Calculations on the zinc tin oxide ZnSnO3 (space group R32, No. 155) (-1.2% equibiaxial strain in (0001)) with DFT (PBE) yield a strain normal to the (0001) plane of 0.991 %.

Calculations on the cesium silver aluminum fluoride Cs2AgAlF6 (space group Fm-3m, No. 225) with DFT (PBEsol) yield a shear modulus (Hill average) of 12.37 GPa, a Young's modulus (Hill average) of 34.41 GPa, an elastic constant C11 of 61.22 GPa, an elastic constant C12 of 48.54 GPa and an elastic constant C44 of 19.30 GPa.

Calculations on TiReSe4 (space group P-6m2) (at 0.5 GPa) with PBE+D3(BJ) yield a change in volume of -1.042 %.

Calculations on LaAsP2 (space group C2/m) (-3% biaxial strain in the (010) plane) with DFT (PBEsol) yield a density of states within about 0.2 eV of the Fermi level of 0.342 states/eV per atom, an energy relative to the unstrained cell of 17.07 meV/atom and a mean in-plane stress, positive in tension of -4.525 GPa.